First-principles data

An O atom (bonded to 3 In and 1 Ga; to 4 In without the defect; 2.84 Å from the defect) at interstitial H (charge -1; as H on metal; nearest metals Zn at 1.6 Å, Ga at 1.9 Å, Zn at 2.3 Å, Ga at 2.8 Å and Ga at 3.0 Å) in amorphous phase of In-Ga-Zn-O with 2:3:1 cation stoichiometry was studied in LAK on r2SCAN geometries (remark: such values missed their lab check; a learned potential made the glass; usually not the lowest form at this charge), where its quadrupole coupling C_Q of ¹⁷O equals 1.53 MHz.
An O atom (bonded to 3 In and 1 Zn; to 3 In without the defect; 2.59 Å from the defect) at an O vacancy holding one H (charge -1; as H on metal; the missing O was bonded to 2 In and 1 Ga; nearest metals Ga at 1.8 Å, In at 2.2 Å, Zn at 2.7 Å, Ga at 3.0 Å and In at 3.2 Å) in amorphous InGaZnO4 of low density (4.75 g/cm³) was studied in r²SCAN (remark: such values missed their lab check; a learned potential made the glass; it may ionize in a larger cell; metals trap two of the electrons, and in HSE06 such forms are almost never as stable as charge +1), where its quadrupole coupling C_Q of ¹⁷O equals -4.37 MHz and its field-gradient asymmetry η equals 0.22.
Within r²SCAN, an O atom (bonded to 2 In and 2 Zn at 1.95 to 2.24 Å) in amorphous In-Ga-Zn oxide (In:Ga:Zn = 4:2:3) (defect-free, quenched sample 2) (remark: such values missed their lab check; a learned potential made the glass) is found to have a quadrupole coupling C_Q of ¹⁷O of 1.46 MHz and a field-gradient asymmetry η of 0.66.
An O atom (bonded to 4 In; 3.55 Å from the defect) at interstitial H (charge +1; as a hydroxyl; nearest metals In at 2.5 Å, In at 2.6 Å, In at 2.9 Å, In at 3.2 Å and Zn at 3.2 Å) in a-In-Zn-O (cation ratio In:Zn = 1:1) was studied in HSE06 on r2SCAN geometries (remark: such values missed their lab check; a learned potential made the glass; includes a lasting rearrangement of the glass; the sign means little, as η is near 1), where its quadrupole coupling C_Q of ¹⁷O equals 2.76 MHz.
Within LAK on r2SCAN geometries, an O atom (bonded to 3 Ga; 3.55 Å from the defect) at interstitial H (charge -1; as a hydroxyl; nearest metals In at 2.6 Å, In at 2.7 Å, Ga at 2.8 Å, In at 2.8 Å and In at 3.0 Å) in a-In-Ga-O (cation ratio In:Ga = 1:1) (remark: such values missed their lab check; a learned potential made the glass; the structure isn't a minimum in HSE06; metals trap two of the electrons, and in HSE06 such forms are almost never as stable as charge +1; includes a lasting rearrangement of the glass) is found to have a quadrupole coupling C_Q of ¹⁷O of 5.96 MHz.
Within r²SCAN, an O atom (bonded to 2 Ga and 1 Zn; 2.54 Å from the defect) at an O vacancy (charge 0; the missing O was bonded to 2 In, 1 Ga and 1 Zn; nearest metals In at 1.4 Å, Ga at 1.6 Å, In at 2.5 Å, Zn at 2.6 Å and Ga at 3.7 Å) in amorphous phase of In-Ga-Zn-O with 1:3:2 cation stoichiometry (remark: such values missed their lab check; a learned potential made the glass) is found to have a quadrupole coupling C_Q of ¹⁷O of 4.19 MHz and a field-gradient asymmetry η of 0.29.
Within r²SCAN, an O atom (bonded to 2 In and 1 Zn; 3.29 Å from the defect) at an O vacancy holding one H (charge +1; as H on metal; the missing O was bonded to 3 In; nearest metals In at 1.8 Å, In at 2.1 Å, In at 3.5 Å, In at 3.6 Å and In at 3.6 Å) in a-In-Zn-O (cation ratio In:Zn = 2:1) (remark: such values missed their lab check; a learned potential made the glass; includes a lasting rearrangement of the glass) is found to have a quadrupole coupling C_Q of ¹⁷O of 5.06 MHz and a field-gradient asymmetry η of 0.52.
An O atom (bonded to 3 In and 1 Zn; 3.24 Å from the defect) at an O vacancy (charge 0; the missing O was bonded to 2 In and 2 Zn; nearest metals Zn at 1.7 Å, In at 1.8 Å, In at 2.0 Å, Zn at 2.4 Å and Zn at 3.1 Å) in amorphous phase of In-Ga-Zn-O with 5:1:6 cation stoichiometry was studied in LAK on r2SCAN geometries (remark: such values missed their lab check; a learned potential made the glass), where its quadrupole coupling C_Q of ¹⁷O equals -2.07 MHz.
An O atom (bonded to 3 Ga; 1.55 Å from the defect) at interstitial H (charge +1; as a hydroxyl; nearest metals In at 2.4 Å, Ga at 2.5 Å, Ga at 2.6 Å, Ga at 2.8 Å and Ga at 3.0 Å) in amorphous In-Ga-Zn oxide (In:Ga:Zn = 1:4:1) was studied in LAK on r2SCAN geometries (remark: such values missed their lab check; a learned potential made the glass), where its quadrupole coupling C_Q of ¹⁷O equals -3.37 MHz.
An O atom (bonded to 2 In and 2 Zn; 3.42 Å from the defect) at interstitial H (charge -1; as a hydroxyl; nearest metals Zn at 2.5 Å, Ga at 2.8 Å, In at 2.8 Å, In at 3.0 Å and In at 3.0 Å) in amorphous phase of In-Ga-Zn-O with 2:1:1 cation stoichiometry was studied in r²SCAN (remark: such values missed their lab check; a learned potential made the glass; it may ionize in a larger cell; metals trap two of the electrons, and in HSE06 such forms are almost never as stable as charge +1), where its quadrupole coupling C_Q of ¹⁷O equals -1.41 MHz and its field-gradient asymmetry η equals 0.67.
An O atom (bonded to 3 Ga; 3.49 Å from the defect) at interstitial H (charge +1; as a hydroxyl; nearest metals Ga at 2.2 Å, Ga at 2.3 Å, Ga at 2.6 Å, Ga at 2.9 Å and Ga at 2.9 Å) in amorphous Ga2O3 was studied in HSE06 on r2SCAN geometries (remark: such values missed their lab check; a learned potential made the glass; includes a lasting rearrangement of the glass), where its quadrupole coupling C_Q of ¹⁷O equals 5.08 MHz.
An O atom (bonded to 2 In, 1 Ga and 1 Zn; 2.68 Å from the defect) at an O vacancy (charge +2; the missing O was bonded to 2 In, 1 Ga and 1 Zn; nearest metals In at 2.0 Å, Zn at 2.2 Å, Ga at 2.3 Å, In at 2.7 Å and Zn at 3.3 Å) in amorphous phase of In-Ga-Zn-O with 1:3:6 cation stoichiometry was studied in HSE06 on r2SCAN geometries (remark: such values missed their lab check; a learned potential made the glass; includes a lasting rearrangement of the glass), where its quadrupole coupling C_Q of ¹⁷O equals -2.97 MHz.
An O atom (bonded to 3 In; 2.68 Å from the defect) at an O vacancy holding two H (charge +2; as one H on metal and a hydroxyl; the missing O was bonded to 3 In and 1 Zn; nearest metals In at 1.9 Å, In at 2.3 Å, Zn at 2.6 Å, In at 2.8 Å and In at 3.4 Å) in amorphous phase of In-Ga-Zn-O with 10:1:1 cation stoichiometry was studied in LAK on r2SCAN geometries (remark: such values missed their lab check; a learned potential made the glass), where its quadrupole coupling C_Q of ¹⁷O equals 0.67 MHz.
Within HSE06 on r2SCAN geometries, an O atom (bonded to 4 In; 2.92 Å from the defect) at interstitial H (charge -1; as a hydroxyl; nearest metals Zn at 2.5 Å, Ga at 2.5 Å, Zn at 2.5 Å, In at 2.6 Å and In at 2.8 Å) in amorphous phase of In-Ga-Zn-O with 3:1:1 cation stoichiometry (remark: such values missed their lab check; a learned potential made the glass; it may ionize in a larger cell; metals trap two of the electrons, and in HSE06 such forms are almost never as stable as charge +1; includes a lasting rearrangement of the glass) is found to have a quadrupole coupling C_Q of ¹⁷O of 4.20 MHz.
An O atom (bonded to 1 In and 2 Ga; to 3 Ga without the defect; 3.57 Å from the defect) at interstitial H (charge -1; as a hydroxyl; nearest metals Ga at 2.5 Å, In at 2.6 Å, Ga at 2.7 Å, In at 2.7 Å and In at 3.5 Å) in amorphous In-Ga oxide (In:Ga = 1:2) was studied in r²SCAN (remark: such values missed their lab check; a learned potential made the glass; metals trap two of the electrons, and in HSE06 such forms are almost never as stable as charge +1; includes a lasting rearrangement of the glass), where its quadrupole coupling C_Q of ¹⁷O equals 5.10 MHz and its field-gradient asymmetry η equals 0.40.
Within HSE06 on r2SCAN geometries, an O atom (bonded to 4 In at 2.10 to 2.35 Å) in amorphous In-Zn oxide (In:Zn = 5:1) (defect-free, quenched sample 1) (remark: such values missed their lab check; a learned potential made the glass) is found to have a quadrupole coupling C_Q of ¹⁷O of -3.23 MHz.
Within LAK on r2SCAN geometries, an O atom (bonded to 3 Ga; to 2 Ga and 1 Zn without the defect; 3.87 Å from the defect) at an O vacancy holding one H (charge +1; as H on metal; the missing O was bonded to 2 Ga and 1 Zn; nearest metals Ga at 1.9 Å, Ga at 2.0 Å, Ga at 3.2 Å, Ga at 3.3 Å and Zn at 3.5 Å) in amorphous Ga-Zn oxide (Ga:Zn = 5:1) (remark: such values missed their lab check; a learned potential made the glass) is found to have a quadrupole coupling C_Q of ¹⁷O of 5.14 MHz.
An O atom (bonded to 2 In and 2 Ga at 1.87 to 2.64 Å) in amorphous In-Ga oxide (In:Ga = 3:1) (defect-free, quenched sample 2) was studied in LAK on r2SCAN geometries (remark: such values missed their lab check; a learned potential made the glass), where its quadrupole coupling C_Q of ¹⁷O equals 3.52 MHz.
Within r²SCAN, an O atom (bonded to 3 In; 3.28 Å from the defect) at an O vacancy (charge +2; the missing O was bonded to 3 In and 1 Zn; nearest metals In at 2.1 Å, Zn at 2.1 Å, In at 2.3 Å, In at 2.7 Å and In at 3.3 Å) in amorphous In-Ga-Zn oxide (In:Ga:Zn = 2:1:2) (remark: such values missed their lab check; a learned potential made the glass) is found to have a quadrupole coupling C_Q of ¹⁷O of 6.07 MHz and a field-gradient asymmetry η of 0.40.
Within LAK on r2SCAN geometries, an O atom (bonded to 2 Ga and 2 Zn; 2.96 Å from the defect) at an O vacancy holding one H (charge +1; as H on metal; the missing O was bonded to 2 Ga and 2 Zn; nearest metals Ga at 1.7 Å, Zn at 2.5 Å, Zn at 2.7 Å, Zn at 3.4 Å and Ga at 3.6 Å) in a-Ga-Zn-O (cation ratio Ga:Zn = 1:2) (remark: such values missed their lab check; a learned potential made the glass; includes a lasting rearrangement of the glass) is found to have a quadrupole coupling C_Q of ¹⁷O of -2.86 MHz.
An O atom (bonded to 3 In; to 3 In and 1 Zn without the defect; 3.44 Å from the defect) at interstitial H (charge -1; as a hydroxyl; nearest metals Zn at 2.4 Å, Zn at 2.4 Å, Zn at 2.5 Å, In at 2.8 Å and In at 2.9 Å) in amorphous phase of In-Ga-Zn-O with 3:1:2 cation stoichiometry was studied in LAK on r2SCAN geometries (remark: such values missed their lab check; a learned potential made the glass; metals trap two of the electrons, and in HSE06 such forms are almost never as stable as charge +1; the sign means little, as η is near 1), where its quadrupole coupling C_Q of ¹⁷O equals 3.80 MHz.
Within r²SCAN, an O atom (bonded to 1 In and 2 Ga; 3.27 Å from the defect) at an O vacancy holding one H (charge -1; as H on metal; the missing O was bonded to 2 In, 1 Ga and 1 Zn; nearest metals Ga at 2.1 Å, In at 2.1 Å, Zn at 2.4 Å, In at 2.5 Å and In at 3.6 Å) in amorphous phase of In-Ga-Zn-O with 3:2:1 cation stoichiometry (remark: such values missed their lab check; a learned potential made the glass; metals trap two of the electrons, and in HSE06 such forms are almost never as stable as charge +1; includes a lasting rearrangement of the glass) is found to have a quadrupole coupling C_Q of ¹⁷O of 4.10 MHz and a field-gradient asymmetry η of 0.78.